cubic Y6Mg23Sn (space group No. 225) | r2SCAN | volume: 24.7 Å³/atom
tetragonal La2CuAu3Si4 (space group No. 115) | r2SCAN | unscreened plasma energy of free electrons: 4.27 eV | least unscreened plasma energy over polarisations: 2.94 eV | lowest plasmon: 13.72 eV | sunlight absorbed by an opaque piece: 44 % | daylight through a 10 nm film: 23 % | width of hyperbolic range: 0.00 eV
trigonal Ba2H3I (space group No. 164) | r2SCAN | elastic constant (C11): 57.8 GPa | elastic constant (C12): 18.4 GPa | elastic constant (C13): 15.0 GPa | elastic constant (C33): 52.1 GPa | elastic constant (C44): 17.7 GPa | elastic constant (C14): 9.4 GPa
monoclinic ZnInGaTe2Se2 (space group No. 5) | r²SCAN+rVV10 | elastic constant (C46): 0.5 GPa
monoclinic BiRe2O6 (space group No. 15) | r2SCAN | electrons per atom (filled shells, Bi 6s): 1.7 | band centre from the Fermi level (filled shells, Bi 6s): -10.15 eV | electrons per atom (filled shells, Bi 6p): 1.3 | band centre from the Fermi level (filled shells, Bi 6p): -5.58 eV | electrons per atom (filled shells, Re 5d): 4.5 | band centre from the Fermi level (filled shells, Re 5d): -5.07 eV
triclinic Ca(ClO4)2·4H2O (space group No. 2) | r²SCAN + SOC | valence spin splitting: 0.00 meV | valence spin splitting coefficient α: 0.00 eV Å | conduction spin splitting: 0.00 meV | conduction spin splitting coefficient α: 0.00 eV Å
rhombohedral CaTiSb2 (space group No. 166) | r²SCAN+rVV10 (remark: metallic, and in good metals electrons carry most of the heat) | bulk over shear modulus: 1.90 | longitudinal sound speed: 4.44 km/s | transverse sound speed: 2.47 km/s | mean sound speed: 2.75 km/s | Debye temperature: 277 K | minimum lattice thermal conductivity: 0.60 W/(m K)
orthorhombic ZnGaAl (space group No. 38) | r2SCAN | permittivity at 633 nm (ε1): -33 | permittivity at 633 nm (ε2): 36
tetragonal MgAg2Bi (space group No. 123) | r2SCAN | interband ε2 (3 eV): 14 | interband ε2 (5 eV): 3.0
orthorhombic Zr2At3Cl3 (space group No. 38) | r²SCAN+rVV10 | field gradient Vzz (Zr): -12.0 ×10²¹ V/m² | field gradient's asymmetry (Zr): 0.14 | quadrupole coupling size (Zr): 51.0 MHz | highest NQR line (Zr): 15.2 MHz
monoclinic Ru2O5 (space group No. 12) | r2SCAN | elastic constant (C11): 163 GPa | elastic constant (C12): 57.9 GPa | elastic constant (C13): 134 GPa | elastic constant (C22): 404 GPa | elastic constant (C23): 88.2 GPa | elastic constant (C33): 289 GPa
Rb4CaU3S12 (space group Im-3m) | r²SCAN+rVV10 | electron density of states mass: 7.0 m_e | effective density of conduction states at 300 K: 4.7e+20 per cm³ | distance to the next conduction band: 0.00 eV | hole mass: 0.61 m_e | hole density of states mass: 3.2 m_e | effective density of valence states at 300 K: 1.4e+20 per cm³
tetragonal Ce2Hf2O5S2 (space group No. 139) | r2SCAN | electrons per atom (filled shells, Ce 5d): 1.3 | band centre from the valence band top (filled shells, Ce 5d): -4.59 eV | electrons per atom (filled shells, Ce 4f): 1.2 | band centre from the valence band top (filled shells, Ce 4f): -0.52 eV | electrons per atom (filled shells, Hf 5d): 1.7 | band centre from the valence band top (filled shells, Hf 5d): -6.14 eV
monoclinic Sn2VCl6 (space group No. 14) | HSE06 | theoretical least direct gap: 2.95 eV | theoretical band gap with spin-orbit coupling: 2.86 eV
Sc6AuAs2Se3 (space group C2/m) | r2SCAN | mean Bader charge (Sc): 1.64 e | mean Bader charge (Au): -1.88 e | mean Bader charge (As): -1.81 e | mean Bader charge (Se): -1.46 e
monoclinic TlH2PO4 (space group No. 14) | r2SCAN | bulk over shear modulus: 2.42 | longitudinal sound speed: 2.98 km/s | transverse sound speed: 1.54 km/s | mean sound speed: 1.72 km/s | Debye temperature: 219 K | minimum lattice thermal conductivity: 0.61 W/(m K)